Relaxed structures from a DFT study of the reaction Co(CO)3(NO) → Co(CO)2(NO)* + CO (neutral ligand's displacement) on hydroxylated α-Al2O3(0001), with 15.3 bridging OH per nm²

They can include metastable forms and reference structures, such as a clean host or a free molecule. Learned potentials proposed many of the starting structures, and made any amorphous part.

A slab (Al49C2CoH21NO87), relaxed in r2SCAN+rVV10 with the first 35 atoms held:
161
Lattice="12.5758 0 0 -6.2879 10.891 0 0 0 27.5" pbc="T T F"
Al 0.001 0 6
Al 8.085 1.556 6
Al 3.594 3.112 6
Al -0.897 4.668 6
Al 7.187 6.224 6
Al 2.696 7.78 6
Al -1.796 9.335 6
O 11.002 0.59 6.137
O 1.299 1.069 6.137
O 3.871 1.453 6.137
O 6.511 2.146 6.137
O 9.383 2.625 6.137
O -0.621 3.009 6.137
O 2.019 3.702 6.137
O 4.892 4.181 6.137
O 7.464 4.565 6.137
O -2.472 5.258 6.137
O 0.401 5.737 6.137
O 2.972 6.121 6.137
O 5.612 6.814 6.137
O -4.091 7.293 6.137
O -1.519 7.677 6.137
O 1.121 8.369 6.137
O 3.994 8.848 6.137
O 6.565 9.233 6.137
O -3.37 9.925 6.137
O -0.498 10.404 6.137
O 2.074 10.788 6.137
Al 5.39 1.038 7.002
Al 0.899 2.594 7.002
Al 8.984 4.149 7.002
Al 4.492 5.705 7.002
Al 0.001 7.261 7.002
Al -4.49 8.817 7.002
Al 3.594 10.373 7.002
Al 2.695 0.518 7.281
Al 10.78 2.074 7.281
Al 6.29 3.631 7.281
Al 1.797 5.187 7.281
Al -2.695 6.743 7.28
Al 5.391 8.299 7.281
Al 0.899 9.855 7.28
O 4.275 0.067 8.28
O 6.789 0.56 8.278
O 9.598 0.932 8.279
O -0.215 1.622 8.28
O 2.297 2.119 8.283
O 5.107 2.491 8.28
O 7.869 3.176 8.28
O 10.382 3.67 8.277
O 0.617 4.045 8.283
O 3.377 4.732 8.283
O 5.889 5.225 8.28
O 8.699 5.6 8.278
O -1.115 6.289 8.278
O 1.4 6.782 8.278
O 4.206 7.154 8.28
O 6.97 7.844 8.28
O -3.093 8.338 8.276
O -0.284 8.712 8.277
O 2.479 9.401 8.278
O 4.992 9.894 8.278
O -4.775 10.269 8.278
Al 3.597 3.111 9.148
Al -0.9 4.667 9.15
Al 2.694 7.78 9.149
Al 0.001 -0.001 9.152
Al 8.087 1.554 9.153
Al 7.189 6.221 9.151
Al -1.797 9.334 9.151
Al 5.391 1.035 9.611
Al 0.896 2.596 9.615
Al 8.98 4.148 9.613
Al 4.492 5.707 9.608
Al -0.006 7.266 9.609
Al -4.495 8.815 9.611
Al 3.591 10.373 9.613
O 8.36 0.119 10.463
O 11.186 0.477 10.468
O 1.112 0.965 10.464
O 3.868 1.677 10.458
O 6.695 2.034 10.466
O 9.198 2.518 10.466
O -0.622 3.232 10.464
O 2.21 3.599 10.488
O 4.699 4.08 10.482
O 7.461 4.787 10.462
O -2.29 5.144 10.466
O 0.206 5.632 10.456
O 2.971 6.33 10.471
O 5.797 6.7 10.465
O 8.299 7.185 10.464
O -1.523 7.9 10.462
O 1.308 8.258 10.459
O 3.808 8.738 10.463
O 6.563 9.456 10.462
O -3.187 9.812 10.463
O -0.684 10.298 10.464
Al 2.693 0.511 11.38
Al 10.782 2.071 11.392
Al 6.298 3.627 11.392
Al 1.771 5.198 11.373
Al -2.693 6.74 11.391
Al 5.394 8.296 11.389
Al 0.9 9.852 11.39
Al 12.553 0.017 11.726
Al 8.065 1.574 11.725
Al 3.582 3.108 11.716
Al -0.924 4.684 11.723
Al 7.168 6.244 11.722
Al 2.676 7.803 11.719
Al -1.819 9.353 11.723
O 6.935 0.444 12.604
H 4.823 0.595 12.649
O 9.605 1.097 12.568
O -0.423 1.539 12.627
O 2.45 1.999 12.605
O 5.119 2.651 12.564
O 7.663 3.097 12.626
O -2.043 3.554 12.61
O 0.633 4.218 12.558
O 6.034 5.113 12.599
H 3.975 5.29 12.568
O 8.706 5.765 12.566
O -1.321 6.207 12.621
O 1.54 6.668 12.573
H -0.571 6.826 12.646
O 4.216 7.314 12.557
O 6.762 7.762 12.624
O -2.947 8.223 12.604
O -0.277 8.878 12.565
O 2.271 9.317 12.626
O 5.137 9.774 12.605
O -4.767 10.437 12.565
O -2.222 10.877 12.619
H 0.332 2.15 12.657
H 8.414 3.713 12.655
O 3.227 4.666 12.687
H 7.515 8.377 12.655
H 3.022 9.934 12.656
H 7.302 0.171 13.448
H 2.835 1.662 13.417
H 6.39 4.843 13.449
H -2.579 7.952 13.449
H 5.507 9.497 13.447
H 9.776 1.337 13.478
H 5.285 2.874 13.481
H -1.672 3.283 13.453
H 0.783 4.456 13.475
H 8.873 6.001 13.478
H 1.833 6.442 13.462
H 4.375 7.539 13.474
H -0.11 9.113 13.478
H -4.594 10.663 13.478
Co 3.238 4.735 14.778
C 3.215 3.067 15.322
N 4.505 5.612 15.31
C 1.701 5.281 15.43
O 3.196 2.019 15.798
O 5.338 6.17 15.898
O 0.788 5.61 16.05

A slab (Al49C2CoH21NO87, net moment 2 μB), relaxed in r2SCAN+rVV10 with the first 35 atoms held:
161
Lattice="12.5758 0 0 -6.2879 10.891 0 0 0 27.5" pbc="T T F"
Al 0.001 0 6
Al 8.085 1.556 6
Al 3.594 3.112 6
Al -0.897 4.668 6
Al 7.187 6.224 6
Al 2.696 7.78 6
Al -1.796 9.335 6
O 11.002 0.59 6.137
O 1.299 1.069 6.137
O 3.871 1.453 6.137
O 6.511 2.146 6.137
O 9.383 2.625 6.137
O -0.621 3.009 6.137
O 2.019 3.702 6.137
O 4.892 4.181 6.137
O 7.464 4.565 6.137
O -2.472 5.258 6.137
O 0.401 5.737 6.137
O 2.972 6.121 6.137
O 5.612 6.814 6.137
O -4.091 7.293 6.137
O -1.519 7.677 6.137
O 1.121 8.369 6.137
O 3.994 8.848 6.137
O 6.565 9.233 6.137
O -3.37 9.925 6.137
O -0.498 10.404 6.137
O 2.074 10.788 6.137
Al 5.39 1.038 7.002
Al 0.899 2.594 7.002
Al 8.984 4.149 7.002
Al 4.492 5.705 7.002
Al 0.001 7.261 7.002
Al -4.49 8.817 7.002
Al 3.594 10.373 7.002
Al 2.695 0.518 7.281
Al 10.78 2.074 7.282
Al 6.29 3.631 7.28
Al 1.797 5.188 7.28
Al -2.695 6.743 7.28
Al 5.39 8.299 7.282
Al 0.899 9.855 7.28
O 4.276 0.067 8.28
O 6.789 0.559 8.278
O 9.598 0.933 8.279
O -0.215 1.622 8.281
O 2.298 2.118 8.282
O 5.108 2.491 8.28
O 7.869 3.176 8.28
O 10.382 3.67 8.277
O 0.618 4.044 8.282
O 3.377 4.732 8.283
O 5.889 5.224 8.279
O 8.699 5.599 8.277
O -1.115 6.289 8.278
O 1.4 6.782 8.278
O 4.205 7.154 8.281
O 6.97 7.844 8.279
O -3.093 8.339 8.276
O -0.284 8.712 8.278
O 2.479 9.401 8.279
O 4.992 9.894 8.278
O -4.775 10.269 8.278
Al 3.598 3.111 9.146
Al -0.901 4.667 9.149
Al 8.088 1.554 9.153
Al 7.188 6.222 9.15
Al 2.694 7.782 9.152
Al -1.797 9.334 9.151
Al -6.287 10.89 9.154
Al 5.393 1.035 9.611
Al 0.895 2.595 9.615
Al 8.98 4.148 9.613
Al 4.492 5.708 9.608
Al -0.005 7.267 9.609
Al -4.495 8.815 9.612
Al 3.592 10.373 9.614
O 8.36 0.12 10.464
O 11.187 0.477 10.468
O 1.114 0.966 10.467
O 3.868 1.675 10.459
O 6.695 2.034 10.466
O 9.199 2.518 10.467
O -0.622 3.232 10.463
O 2.211 3.598 10.488
O 4.699 4.078 10.48
O 7.461 4.787 10.461
O -2.29 5.143 10.466
O 0.206 5.631 10.453
O 2.97 6.331 10.473
O 5.798 6.701 10.46
O 8.3 7.185 10.462
O -1.522 7.9 10.462
O 1.308 8.259 10.46
O 3.807 8.738 10.464
O 6.563 9.457 10.462
O -3.187 9.812 10.464
O -0.684 10.298 10.465
Al 2.692 0.51 11.382
Al 10.783 2.072 11.393
Al 6.3 3.628 11.391
Al 1.771 5.198 11.366
Al -2.695 6.738 11.391
Al 5.394 8.295 11.392
Al 0.901 9.851 11.39
Al 12.552 0.015 11.73
Al 8.066 1.575 11.725
Al 3.585 3.104 11.71
Al -0.923 4.685 11.723
Al 7.168 6.245 11.72
Al 2.684 7.805 11.727
Al -1.819 9.352 11.723
H 4.009 5.273 12.549
O 6.935 0.445 12.606
H 4.827 0.592 12.646
O 9.606 1.1 12.569
O -0.422 1.539 12.628
O 2.456 2.004 12.616
O 5.12 2.652 12.565
O 7.66 3.097 12.625
O -2.04 3.555 12.61
O 0.639 4.219 12.551
O 6.025 5.116 12.588
O 8.703 5.764 12.566
O -1.32 6.208 12.62
O 1.53 6.673 12.562
H -0.576 6.833 12.636
O 4.219 7.316 12.559
O 6.764 7.763 12.618
O -2.948 8.222 12.603
O -0.279 8.88 12.57
O 2.269 9.319 12.628
O 5.134 9.776 12.603
O -4.766 10.439 12.565
O -2.221 10.878 12.62
H 0.333 2.15 12.656
H 8.408 3.717 12.659
O 3.24 4.673 12.677
H 7.515 8.378 12.653
H 3.023 9.931 12.662
H 7.309 0.171 13.447
H 2.854 1.658 13.419
H -2.583 7.952 13.449
H 9.776 1.337 13.48
H 5.31 2.861 13.48
H -1.673 3.285 13.455
H 0.8 4.426 13.475
H 6.343 4.872 13.46
H 8.865 6.003 13.479
H 1.724 6.479 13.482
H 4.429 7.484 13.481
H -0.121 9.135 13.478
H 5.475 9.494 13.456
H -4.597 10.657 13.482
Co 3.145 4.712 14.715
N 4.586 5.567 15.337
C 3.229 3.062 15.424
O 5.015 6.676 15.354
C 1.635 5.205 15.49
O 3.194 2.006 15.871
O 0.752 5.525 16.156
